DFT results

## Sc₃InO (No. 194)
r²SCAN+rVV10 results
Wad on Mg(0001) (r²SCAN+rVV10): 2.00 J m-2
r2SCAN+rVV10 wetting ratio with Mg(0001): 1.41

## Pca21 HfO2(110) on Cmcm BaZnOS(010)
r²SCAN+rVV10 with HSE06 band edges results
valence-band edge of HfO₂ above that of BaZnOS: -2.23 eV
conduction-band edge of HfO₂ above that of BaZnOS: 0.434 eV

## orthorhombic NaAlF₄(010) on top of tetragonal MgF₂(110)
r²SCAN+rVV10 with HSE06 band edges results
valence-band edge of NaAlF₄ above that of MgF₂: 1.25 eV
conduction-band edge of NaAlF₄ above that of MgF₂: 0.914 eV

## cubic CaS(100) on top of monoclinic Bi₂In₄S₉(100)
r²SCAN+rVV10 with HSE06 band edges results
valence-band edge of CaS above that of Bi₂In₄S₉: 0.801 eV
conduction-band edge of CaS above that of Bi₂In₄S₉: 1.89 eV